Q: What does DFT (PBE) give for antiperovskite Cr$_3$PtN (+3.6% biaxial (111) strain at constant perpendicular cell length)?
A: The computed band-gap energy is 0.0 eV.

Task: estimate the HSE06@PBE result for ordered Ge$_{0.125}$Si$_{0.875}$C (space group P3m1, no. 156) (+1.5% uniaxial strain parallel to [0001]).
Answer: computed band-gap energy 2.8 eV

Task: estimate the optB88-vdW result for Ge1 Sb2 Se1 Te3 (space group R3m, no. 160) (-1.5% uniaxial strain parallel to [11$\bar{2}$0]).
Answer: computed band-gap energy 0.2 eV

Task: estimate the DFT (r2SCAN) result for Lu$_2$CH$_2$ (space group I$\bar{4}$m2, no. 119).
Answer: computed band-gap energy 0.7 eV

Task: estimate the DFT-LDA result for TiPtS4 (space group P2/m).
Answer: computed band-gap energy 0.2 eV

Task: estimate the GFN1-xTB (tight binding) result for ordered NbW$_{0.5}$Mo$_{0.5}$Se$_4$ (space group Pmm2, no. 25) ((010)-plane biaxial strain: +1%).
Answer: computed band-gap energy 0.0 eV

Task: estimate the SCAN result for Al1 B3 N4 (space group P$\bar{4}$m2, no. 115) ((110)-plane biaxial strain: +3%).
Answer: computed band-gap energy 3.4 eV

Q: What does HSEsol give for a sheet of Sn2S3Se (on the lattice of Mo2S3Se)?
A: The computed band-gap energy is 0.0 eV.

Task: estimate the revPBE result for B19 TiPd (space group Pmma, no. 51) (uniaxial ε_[010] = +4.5%, ε$_⊥$ = 0).
Answer: computed band-gap energy 0.0 eV

Q: What does GFN1-xTB (tight binding) give for ordered Ge$_{0.25}$Si$_{0.75}$ (space group Fmm2, no. 42) (remark: doubtful: the gap is so narrow that the bands may be crossed or inverted)?
A: The computed band-gap energy is 0.0 eV.

Task: estimate the BLYP result for CSi3 (space group R-3m).
Answer: computed band-gap energy 0.0 eV

Q: What does PBE0@PBE give for CsLiO (space group Cmcm)?
A: The computed band-gap energy is 3.7 eV.

Q: What does DFT (PBEsol) give for nickel monoaluminide (space group P$\bar{3}$m1, no. 164) (with the lattice vectors of TiAl)?
A: The computed band-gap energy is 0.0 eV.
As measured, unstrained NiAl (CsCl structure, Pm-3m) has a band gap of 0 eV (metallic, no gap).

Q: What does AM05 give for Ru9Rh (space group P-6m2)?
A: The computed band-gap energy is 0.0 eV.

Task: estimate the hybrid DFT (HSE06) result for Mg6 S1 Se4 Te1 (space group P3m1, no. 156).
Answer: computed band-gap energy 2.3 eV

Q: What does WC give for Nb1 O8 Ti3 (space group P2/m, no. 10)?
A: The computed band-gap energy is 0.0 eV.